Calculations on a neutral Cu vacancy (site 3 of 3) in Ti5Cu3Al2 (space group P3m1) (40-atom cell) with r²SCAN+D3(BJ) yield a N(E) within ~0.4 eV of EF of 0.786 states/eV per atom.

With SG4, we obtain for WZ AlAs an onset energy of strong light absorption (abs. coeff. 10/μm) of 2.780 eV, a reflectivity at 589 nm of 33.85 %, an index of refraction at 589 nm of 3.781, an Im(ñ) at 589 nm of 0.070, an index of refraction at 193 nm of 1.105 and an Im(ñ) at 193 nm of 2.563. Measurements on AlAs (F-43m) find a refractive index of 3.18 (near the band-gap wavelength).